* skippenite (Bi2Se2Te) [R-3m, No. 166]: LDA average electron effective mass 0.12 m0
* Hf2 S5 Ta1 Te1 [P3m1, No. 156], +1.6% biaxial strain in the (0001) plane, other dimensions held: r²SCAN+D3(BJ) nearest-neighbor distance averaged over all atoms 2.563 angstrom, shortest S–X distance (X in the first shell) 2.503 angstrom, first-shell S bond distance (max.) 2.545 angstrom